Calculated properties

| Compound | Space group | Case | Theory | Remark | Result |
|---|---|---|---|---|---|
| vanadium aluminium carbide | No. 194 | MAX phase, relaxed shear along [1$\bar{1}$00] on (0001) | r²SCAN | - | volumetric strain at a shear strain of 13.1% 1.4 %; volumetric strain at a shear strain of 14% 1.6 % |
| reaction CH$_{3}$OH* → CH$_{3}$* + OH* on Mo(110) precovered with 2.3 (Cp) per nm² | - | surface cell area 1.75 nm² | RPBE//rev-vdW-DF2 | any barrier to entering the layer is left out | energy of the activated complex relative to the reactant in the gas phase 1.07 eV |
| low-density amorphous InGaZnO$_{4}$ (4.75 g/cm³) | - | O atom (neighbours Ga at 2.01 Å (which has 4 O), Zn at 2.05 Å (4 O), Zn at 2.06 Å (4 O), In at 2.23 Å (6 O); 2.28 Å from the defect) at an O vacancy (charge +2; the missing O was bonded to 2 Ga and 2 Zn; nearest metals Ga at 1.7 Å, Zn at 2.1 Å, Ga at 2.5 Å, Zn at 2.7 Å and Ga at 3.1 Å) | LAK on r2SCAN geometries | such values missed their lab check; a learned potential made the glass; includes a lasting rearrangement of the glass; the sign means little, as η is near 1 | ¹⁷O quadrupole coupling constant (C_Q) 3.79 MHz; η (EFG) 0.92 |
| fluorinated α-Al2O3(0001), with 10.2 F per nm² | - | reaction Al(acnac)* + F* + Hacnac(g) → Al(acnac)2* + HF(g) (acnac = 4-iminopent-2-en-2-olate) at a top Al atom (originally bonded to 3 F and 3 O), in a rebuilt form of the surface, 1.37 nm² cell | r2SCAN+rVV10 | not checked against measurements; the surface has many rebuilt forms, and lower ones may exist | ΔE$_{rxn}$ for the ligand-uptake step -0.47 eV |
| reaction CoCp(CO)2* → Co(CO)2* + (Cp)* on Co/Si-terminated CoSi(100) precovered with 6.4 Cl per nm² | - | surface cell area 1.56 nm² | r2SCAN+rVV10//rev-vdW-DF2 | the same calculation in rev-vdW-DF2 missed its lab check on clean surfaces' barriers; the surface itself rearranges; the energy of spin polarization is rev-vdW-DF2's; the layer rearranges into a higher form than its reference, and a lower one may exist; DFT didn't follow the whole path; the slab's lower magnetic state isn't used | barrier height from the adsorbed reactant to the transition state 1.88 eV |
| tantalum mononitride | No. 189 | Br bound to the Ta vacancy, energetically preferred Ta site, Br adjacent to 6 N and 1 Ta, includes forming the vacancy, bromine uptake from HBr giving off H$_{2}$, removed atom going to pure tantalum | r²SCAN | not checked against measurements | solution energy E$_{sol}$ excluding zero-point energy 7.84 eV; dissolution energy including zero-point vibrational energy 7.85 eV |
| the reaction BOC(CF3)(CHC(CF3)(O))* → hfac* + B* on Ir(100) | - | hfac: hexafluoroacetylacetonate | harmonic transition-state theory on rev-vdW-DF2 | this method missed its lab check on barriers | log10 k$_{fwd}$ (s⁻¹) at 200 °C 1.4; log10 k$_{fwd}$ (s⁻¹) at 300 °C 3.4; log10 k$_{fwd}$ (s⁻¹) at 400 °C 4.8; log10 of the reverse reaction rate per site in s⁻¹ at unit coverages and 300 °C 3.2 |
| monoclinic zirconium oxide | No. 14 | Hg at the Zr position (Hg$_\text{Zr}$), charge -1, spin 1/2, about C1 symmetry, nucleus: Zr with 7 O at 2.01 to 2.33 Å, 4.67 Å from the atom with the most spin | r2SCAN on HSE06 geometries | this charge is never the stable one; the isotropic part lacks core polarization; in a test radical the isotropic part was over 25% off the all-electron value | ⁹¹Zr anisotropic hyperfine coupling constant b (A∥ = a + 2b) -2.68 MHz |
| HfF$_{4}$ + HBr → HfBrF$_{3}$ + HF (gas-phase protonolysis) | - | - | r2SCAN-D4//ωB97X-D3(BJ) | the same calculation in ωB97M-V missed its lab check on transition metals' reaction enthalpies | H(products) − H(reactants) at 298 K 26.5 kJ/mol |
| α-quartz germanium oxide | - | H–vacancy complex (H$_\text{i}$–V$_\text{Ge}$), charge 0, spin 1/2, about C1 symmetry, nucleus: O with 1 O at 1.45 Å and 1 Ge at 1.81 Å, part of the defect, 2.93 Å from the atom with the most spin | r2SCAN on HSE06 geometries | in a test radical the isotropic part was over 25% off the all-electron value | isotropic ¹⁷O hyperfine constant A$_{iso}$ -0.15 MHz; anisotropic ¹⁷O hyperfine coupling constant b (A∥ = a + 2b) -0.51 MHz |
| amorphous Ga-Zn mixed oxide with a molar Ga-to-Zn ratio of 1:2 | - | Zn atom (bonded to 4 O at 1.94 to 2.06 Å), quenched structure 3, no defects | r²SCAN | such values missed their lab check; a learned potential made the glass | ⁶⁷Zn NQCC (C_Q) 18.0 MHz; η (EFG) 0.41 |
| ZnO in the P63mc structure containing 5.9×10²⁰ sulfur impurities per cubic centimeter on 1.39% of the oxygen lattice positions | - | neutral dopants in a periodic supercell, undoped r2SCAN lattice parameters | r²SCAN | not checked against measurements | ⟨Δa/a⟩ expected on full cell relaxation 0.228 %; relative change in lattice parameter c on relaxing the cell 0.269 %; lattice strain perpendicular to the c axis upon cell relaxation 0.207 %; ratio of linear lattice strain to dopant concentration, ε/N 3.87 Å^3; computed shift in band-gap energy when only the dopants' lattice strain is included -0.011 eV |
| Ni(CH$_{2}$CHCH$_{2}$)$_{2}$ adsorbed on Ni-terminated δ-Ni$_{2}$Si(100) (axes b < a < c) precovered with 4.8 I per nm² | - | surface cell area 1.05 nm² | rev-vdW-DF2 | this method missed its lab check on clean surfaces; close to its periodic image, so may depend on the cell's size | chemisorption or physisorption energy (negative if bound) -1.13 eV |
| polar Pca2₁ phase of ZrO$_{2}$ with 6.25 cat.% In and compensating vacancies on 1.56% of O sites | - | film orientation (001), biaxial strain -2%, one Zr$_{30}$In$_{2}$O$_{63}$ SQS, switching path: uniform, via Pbcm, oxygen through the cation planes | r2SCAN+rVV10 | - | volume per cation site at the transition state 32.97 Å^3; computed electronic band gap (at the transition state) 3.7 eV |
| ZrSiO4 | I41/amd | N on O's site next to N on O's site, charge -1, spin 1/2, about C1 symmetry, nucleus: Zr with 2 N at 2.04 to 2.26 Å and 6 O at 2.17 to 2.38 Å, 2.26 Å from the atom with the most spin | HSE | this charge is never the stable one; the isotropic part is numerically unsure by about 3 MHz; the isotropic part lacks core polarization | ⁹¹Zr hyperfine interaction tensor eigenvalue closest to zero 9.52 MHz; ⁹¹Zr principal hyperfine coupling constant of intermediate magnitude 10.1 MHz; largest-magnitude principal value of the ⁹¹Zr hyperfine tensor 11.3 MHz |
| O vacancy near the a-Al$_{2}$O$_{3}$/monolayer-WSe$_{2}$ interface | - | 5.8 Å into the amorphous Al2O3 from interface 1, total charge +1, reaction: H in the O vacancy → the vacancy + H on a nearby anion | r2SCAN+rVV10 | one path at one site in one model; not checked against measurements | activation energy of the forward reaction 2.88 eV; reverse reaction barrier 0.05 eV; energy difference between final and initial states, E$_{f}$ − E$_{i}$ 2.83 eV |
| MFM capacitor at 0 V (ferroelectric: Pca21 Hf$_{0.5}$Zr$_{0.5}$O$_{2}$ (111), both electrodes: Pt (111)) | - | 6 cation planes thick, ordered alloy, fcc Pt strained to fit the film, abrupt single-domain model, polarization counted from cubic fluorite, with 1 O removed for each outermost cation at its top interface | r2SCAN+rVV10 | not checked against measurements; an electrode reconstructed | ferroelectric modulation of the two-interface mean electron barrier (P↑ minus P↓) -0.31 eV; E$_{up}$ − E$_{down}$ per unit area 0.63 J/m2; top-electrode voltage at which both polarization states are equally stable (to first order) -1.09 V |
| monoclinic hafnium dioxide | No. 14 | Sn–Mg complex (Sn$_\text{Hf}$–Mg$_\text{Hf}$), charge -1, spin 1/2, about C1 symmetry, nucleus: O with 2 Hf at 1.98 to 2.01 Å and 1 Mg at 2.13 Å, 2.73 Å from the atom with the most spin | r2SCAN on HSE06 geometries | this charge is never the stable one | ¹⁷O nuclear quadrupole coupling e²Qq/h 1.45 MHz; net unpaired spin inside the atomic Voronoi polyhedron 0.055 electrons |
| hydroxylated hexagonal La2O3(0001), with 10.0 OH per nm² | - | reaction O-H* + HfCp(NMe2)3 → O-Hf(C5H5)(NMe2)2* + HNMe2 (first ligand exchange), 1.20 nm² supercell | r2SCAN+rVV10 | - | vacuum-referenced highest occupied level of the reacted slab once any volatile product has desorbed -4.60 eV; E$_{LUMO}$ of the reacted slab vs. vacuum (any gas-phase product removed) -0.89 eV; outward dipole of the supercell after the reaction and removal of any gaseous by-product, minus that of the pre-reaction surface -0.13 e Å |
| gaseous styrene | - | - | binary-encounter-Bethe (BEB) theory on G0W0 levels//ωB97X-D3(BJ) | not checked against measurements | electron-impact ionisation rate coefficient for Maxwellian electrons at kT = 2 eV 6.8e-16 m³/s; electron-impact ionisation rate coefficient for Maxwellian electrons at kT = 3 eV 4.8e-15 m³/s; electron-impact ionisation rate coefficient for Maxwellian electrons at kT = 5 eV 2.8e-14 m³/s; electron-impact ionisation rate coefficient for Maxwellian electrons at kT = 10 eV 1.4e-13 m³/s |
| Au on Ru's site in amorphous Ru50Ti50 | - | mean over sites | RPBE on r2SCAN geometries | the same calculation in r2SCAN missed its lab check; a learned potential made the glass; some hops end in hardly any well; some hops differ from the host atom's; sites were chosen for an easy hop of the host's atom | excess activation energy of vacancy-mediated hopping over Ru's own (hop barrier difference less vacancy binding) -0.44 eV |
| h-boron nitride | No. 194 | C–Be complex (C$_\text{N}$–Be$_\text{B}$), at the measured lattice, charge +1, spin 1/2, about Cs symmetry, nucleus: N with 3 B at 1.44 to 1.45 Å, 2.49 Å from the atom with the most spin, mean of 2 alike | PBEsol on HSE06 geometries | - | isotropic hyperfine parameter A$_{iso}$ of ¹⁴N 2.61 MHz; ¹⁴N dipolar HFCC A$_{dip}$ (A∥ = A$_{iso}$ + 2A_dip) 2.14 MHz; ¹⁴N NQCC 0.41 MHz; net unpaired spin inside the atomic Voronoi polyhedron 0.041 electrons |
| ordered Hf$_{0.5}$Zr$_{0.5}$O$_{2}$ | No. 7 | vacancy–Sc complex (V$_\text{O}$–Sc$_\text{Hf}$), polar orthorhombic phase, Hf and Zr in alternate (001) planes, charge 0, spin 1/2, on the O site with 2 Hf and 1 Zr at a mean 2.11 Å, about C1 symmetry, nucleus: Hf with 6 O at 2.02 to 2.22 Å, 3.61 Å from the atom with the most spin | DD-PBE0 on HSE06 geometries | the isotropic part lacks core polarization | isotropic hyperfine coupling constant of ¹⁷⁷Hf 60.3 MHz; dipolar ¹⁷⁷Hf hyperfine coupling constant T (A∥ = a$_{iso}$ + 2T) 8.14 MHz |
| am-SiO$_{2}$ with a surface concentration of 4.1 Si-CH$_{3}$ moieties per nm² | - | surface Si atom (bonded to 2 O and C, and to N of the adsorbate; 1.5 Å below the adsorbate-free surface's top heavy atom) beside adsorbed atomic N, coverage = 0.69/nm2 | r2SCAN ΔSCF on r2SCAN+rVV10 geometries | its lab check passed, but had no case like this; one small patch, and a learned potential made the glass; at best metastable, as a reacted form is lower; a bond of the surface opens | E$_{B}$(Si 2p3/2) (adsorbate-free surface E$_{vac}$ = 0, calibrated to one experimental line) 106.97 eV; XPS chemical shift of Si 2p3/2 from the substrate component -1.12 eV; initial-state term of ΔE$_{B}$(Si 2p3/2) relative to the substrate line -0.89 eV; final-state component of the Si 2p3/2 CLS (referenced to the substrate line) -0.23 eV |
| the reaction HfI4* + SiI3* → HfI3* + SiI4* on Si-terminated HfSi(210) (axes b < c < a) | - | - | harmonic transition-state theory on optB88-vdW//rev-vdW-DF2 | the same calculation in rev-vdW-DF2 missed its lab check on barriers; an adsorbate has partly split; close to its periodic image, so may depend on the cell's size; the barrier may be too low, as DFT didn't follow the whole path; a much lower path may exist | log10 of the forward reaction rate per site in s⁻¹ at unit coverages and 200 °C -2.4; log10 of the forward reaction rate per site in s⁻¹ at unit coverages and 300 °C 0.1; log10 of the forward reaction rate per site in s⁻¹ at unit coverages and 400 °C 1.9 |
| interfacial Si in coherently matched Ir(111)/Ru(0001) | - | substituted for Ir at a distance of 3.3 Å from the interface, solute areal density 1/(0.77 nm²), lattice-matched with 1:1 surface cells at a relative rotation of 0°, Ru lattice strained 0.5% and 0.5% | r²SCAN | not checked against measurements; an idealized interface, with no sites tried inside the Ru | segregation energy from substitutional solution in bulk iridium (negative when the solute is bound) 0.02 eV |
| 4H-carborundum | No. 186 | Ti–Mg complex (Ti$_\text{Si}$–Mg$_\text{Si}$), 4H polytype, charge -2, C1 symmetry, local vibrational mode: the highest of 5, mostly of atoms other than the defect's Mg | r²SCAN | may lie within the host's longitudinal optical band | harmonic frequency ω 970 1/cm |
| In$_{2}$O$_{3}$:I (Ia-3, 4.17% of O sites, [I] = 1.9×10²¹ cm⁻³) | - | periodic dopants in the neutral charge state, lattice vectors of the r2SCAN-relaxed undoped host, spin-orbit effects omitted | LAK on r2SCAN geometries | the same calculation in HSE06 missed its lab check | computed band gap change of the undoped host at the same electron concentration in a jellium background -0.014 eV; blue shift of the absorption edge of the undoped host at the same electron concentration in jellium 1.671 eV; electron optical mass in the jellium-doped pure host at equal carrier density 0.462 m_e; unscreened free-carrier plasma energy of the undoped crystal with as many electrons and a uniform neutralising background 2.39 eV |
| 5-fold site on the GaF$_{3}$(01$\bar{1}$2) surface | - | ligand transfer F* + HCOOH → HCOO* + HF, which hands HCOO to a top Ga atom (originally bonded to 5 F), 2.01 nm² surface cell | transition-state theory on ωB97M-V//r2SCAN+rVV10 | r2SCAN+rVV10 missed its lab check on barriers; a lower path may exist | log10 k$_{ads}$→TS (s⁻¹) at 150 °C, adsorbed state as reactant -2.8; log10 k$_{ads}$→TS (s⁻¹) at 250 °C, adsorbed state as reactant 0.1; log10 k$_{ads}$→TS (s⁻¹) at 350 °C, adsorbed state as reactant 2.1 |
| single F atom adsorbed on a free-standing 2H-MoS$_{2}$ monolayer at +2% biaxial strain | - | - | HSE | not checked against measurements | binding energy of the free neutral atom to the sheet (positive if bound) 1.07 eV |
| Si_S point defect in suspended monolayer 1T-ZrS$_{2}$ | - | - | rev-vdW-DF2 | a shallow level, mostly set by the cell's size; depends on the cell's size; such values missed their lab check | double donor level (2+/+) above E$_{v}$ 0.65 eV; double donor level (2+/+) below E$_{c}$ 0.49 eV; Fermi-level position of the +2/+1 charge-state transition, with the vacuum level as zero -5.95 eV |
| O_3≡Ge• center near the Ge(001)/nitrided GeO$_{2}$ interface | - | 5.1 Å into the amorphous GeO2 from interface 1, total charge 0, reaction: Ge• + H2O → Ge-OH + H | LC-ωPBE | one path at one site in one model; the released atom ends up bonded, not free; an end point may not be fully relaxed; more than one step, with one saddle converged; not checked against measurements | transition-state energy relative to the isolated neutral dangling bond and gas-phase H$_{2}$O 1.57 eV |